First-principles data

MACE-MPA-0 (machine-learned potential) gives N_O (site 3 of 8) in LaScTa2O8 (space group P1) (1 in 16) an energy of substitution of 4.48 eV. PET-OMAD-S (machine-learned potential) gives Si substituting for Ga in InGaAsSb (space group R3m) (1 in 7) an energy of substitution of 1.02 eV.